- Zr3GeO8 (No. 121), Gd_Zr, Wyckoff position 2a (0, 0, 0): r2SCAN with HSE06 band edges (remark: 4f levels left out) acceptor ionization energy (0/−1) 0.67 eV, (0/−1) charge transition level below the CBM 5.06 eV
- Cu2CdSiTe2S2 (No. 5), (110)-oriented surface, a half-occupied layer of Cd termination above S, from the bulk band edges: r2SCAN E_vac − E_CBM 4.1 eV
- Ca2Co6P5 (No. 139), (001)-oriented surface, P termination above 2 Co and P and, on the other side, Ca termination above P, 2 Co and P: r2SCAN γ_avg 1.06 J/m2, mean tensile surface stress τ (in-plane average) 3.1 N/m
- orthorhombic distrontium silicide (No. 62), La_Sr, Wyckoff 4c, x = 0.15, y = 0.25, z = 0.58, in the chemical potential limit that most favors the defect: r2SCAN with HSE06 band edges (remark: further charges may be stable) formation energy (EF = Eg/2) -0.21 eV
- o-hafnium oxide (No. 29), Cu_i: r2SCAN with HSE06 band edges (remark: further charges may be stable) number of unpaired electrons (q = +3) 0.00, number of unpaired electrons (q = +2) 1, number of unpaired electrons (q = +1) 0.00, number of unpaired electrons (q = -1) 0.00
- BiBO3 (P21/c), N on O's site, site 4e at 0.26 0.02 0.36, in the growth that favours it most: r2SCAN with HSE06 band edges ΔEf(q = +1) with the Fermi energy at the VBM 3.12 eV, ΔEf(q = 0) with the Fermi energy at the VBM 3.42 eV, ΔEf(q = -1) with the Fermi energy at the VBM 4.52 eV
- arsenopyrite-type FeSbS, Br_S: r2SCAN with HSE06 band edges emission FWHM at 300 K for hole capture in charge state 0 0.22 eV
- LuPS4 (P21/c), (010) surface, ending in half a plane of S over half a plane of S, Lu, PS, 2 S, PS, Lu, 2 S, 2 S and Lu: r2SCAN+rVV10 surface energy 0.3 J/m2